DFT results

Task: estimate the DD-PBE0 on HSE06 geometries result for a pair made of a vacancy on the O sublattice and Ba on the Hf site in monoclinic hafnium oxide (charge +1, spin 1/2, on the O site with 3 Hf at a mean 2.08 Å, about C1 symmetry, nucleus: Hf with 7 O at 2.06 to 2.25 Å, 3.39 Å from the atom with the most spin) (remark: this charge is never the stable one).
Answer: integrated spin magnetization in the atom's Voronoi volume -0.002 electrons

Task: estimate the r²SCAN on HSE06 geometries result for a pair made of Ti on the Si site and S on the C site in 4H-silicon carbide (#186) (4H polytype, charge 0, spin 1, on the quasi-cubic site of C and the quasi-cubic site of Si, about C3v symmetry, nucleus: Si with 3 C at 1.84 to 1.86 Å and 1 S at 2.16 Å, 3.73 Å from the atom with the most spin, mean of 3 alike).
Answer: integrated spin magnetization in the atom's Voronoi volume 0.039 electrons

Q: What does DD-PBE0 on HSE06 geometries give for Ti in an interstitial position in diamond cubic silicon (charge 0, spin 1, about C3v symmetry, nucleus: Si with 4 Si at 2.33 to 2.41 Å and 1 Ti at 2.47 Å, 2.47 Å from the atom with the most spin, mean of 3 alike) (remark: the ground state is unsure)?
A: The integrated spin magnetization in the atom's Voronoi volume is 0.043 electrons.